Computed values

* Al$_2$O$_3$/Al$_{0.25}$Ga$_{0.75}$N(0001) with N_O near the interface, 2.9 Å into the amorphous Al2O3 from interface 2, the N face, (000-1), of Al0.25Ga0.75N against Al2O3, at a site bonded to 3 Al, Fermi level at the VBM of Al0.25Ga0.75N, against N2 molecules and O2 molecules: HSE06 (remark: one site in one model; not converged with the cell's size; its depth differs with its charge; not checked against measurements) formation energy of the +2 charge state 3.58 eV
* polar orthorhombic ZrO$_2$ (S.G. 29, Pca21), 1.56% O site vacancies, uncompensated, (111) film at 0% biaxial strain, Zr32O63 cell, lowest unconstrained path found for polarization reversal in 32 formula units: HSE06 on r²SCAN+rVV10 geometries (remark: not checked against measurements; a path that begins at a vacancy wasn't tried) activation barrier for ferroelectric switching 38.5 meV per formula unit
* short-circuited CoAl(110)/Hf$_{0.5}$Zr$_{0.5}$O$_2$(001)/CoAl(110) capacitor with a ferroelectric Pca2_1 film, 8 cation planes thick, ordered alloy, CsCl-type CoAl strained to fit the film, abrupt single-domain model, polarization counted from cubic fluorite, polarized from bottom to top, with one O vacancy in the outermost layer at the bottom interface, one per 79 Å², neutral cell: r²SCAN+rVV10 (remark: not checked against measurements; the electrode is strained by up to 6.9%) relaxed vacancy–Zr nearest-neighbor distance 1.94 Å, relaxed vacancy–O nearest-neighbor distance 2.20 Å, relaxed vacancy–Hf nearest-neighbor distance 2.38 Å, relaxed vacancy–Co nearest-neighbor distance 1.64 Å, relaxed vacancy–Al nearest-neighbor distance 2.00 Å
* dimolybdenum carbide (Mo$_2$C) [Pbcn], Ge in solid solution, chemical potentials bounded by the elemental phases or spontaneous vacancy formation, competing compounds not considered: optB86b-vdW on r²SCAN geometries (remark: the same calculation in r2SCAN missed its lab check) Mo-rich equilibrium activation enthalpy of diffusion via V_Mo, with its most stable site as the zero of energy 5.09 eV, equilibrium activation energy Q for diffusion via Mo vacancies in the C-rich limit, measured from its lowest-energy site 4.82 eV